1. FeCr2Se4 (space group C2/m, #12): PBEsol+SOC computed band gap 0.0 eV
2. Ti5In4 (space group I4/mmm), (110) surface, 14.3 Å film: LDA computed band gap 0.0 eV